| formula | symmetry | theory | energy separation between the two highest valence bands [eV] |
|---|---|---|---|
| TaO2 | I4_1/a, #88 | DFT-r2SCAN | 0.00 |
| K2AgTaS4 | Fddd | r²SCAN+rVV10 | 0.00 |
| Rb2Dy4Cu4S9 | C2/m | DFT-r2SCAN | 0.01 |
| BaLaAgSe2S | Cmcm, #63 | r²SCAN+rVV10 | 0.00 |
| LiCuHfSeS2 | Cmcm | DFT-r2SCAN | 0.25 |
| Na2PtF6 | P4_2/mnm, #136 | DFT-r2SCAN | 0.00 |
| LaTiF7 | P2_1/c, #14 | DFT-r2SCAN | 0.00 |
| TlSn2Cl5 | I4/mcm, #140 | r²SCAN+rVV10 | 0.05 |
| Na3PmCl6 | R3 | r²SCAN+rVV10 | 0.00 |
| Na2PSe2S | C2/m, #12 | r²SCAN+rVV10 | 0.33 |
| NaBaPO4 | P3m1, #156 | DFT-r2SCAN | 0.23 |
| YIn(BO3)2 | R-3, #148 | DFT-r2SCAN | 0.21 |